Simulation summary

With PBEsol+D4, we obtain for a (100)-oriented surface of tetragonal UBiTe (P4/nmm) (10.9 Å film) a workfunction of 3.93 eV. Calculations on a (100)-oriented surface of tetragonal HfNi$_{2}$B$_{2}$ (I4/mmm) (6.8 Å film) with r2SCAN meta-GGA yield a workfunction of 4.50 eV. Calculations on a (10$\bar{1}$1)-oriented surface of rhombohedral Fe$_{3}$Ga$_{2}$ (R$\bar{3}$m) (6.7 Å film) with HSE12 yield a workfunction of 4.22 eV. With GGA-PBEsol, we obtain for a (100)-oriented surface of monoclinic V$_{8}$Mo$_{3}$ (C2/m) (10.7 Å film) a workfunction of 3.79 eV. Calculations on a (110)-oriented surface of tetragonal GdPtSi (I4$_{1}$md) (7.2 Å film) with GGA-PBEsol yield a workfunction of 3.86 eV. With GGA-PBEsol, we obtain for a (001)-oriented surface of orthorhombic Co$_{5}$Pt$_{6}$Ni (Immm) (5.6 Å film) a workfunction of 5.31 eV. Calculations on a (001)-oriented surface of monoclinic Ca$_{2}$Ir$_{2}$Al$_{3}$ (C2/m) (12.8 Å film) with GGA-PBEsol yield a workfunction of 3.72 eV. Calculations on a (001)-oriented surface of tetragonal Ba$_{2}$MoO$_{4}$ (I4/mmm) (13.5 Å film) with HSE06 hybrid DFT (remark: doubtful: the cell, or its vacuum, may be too small for this result) yield a workfunction of 0.94 eV.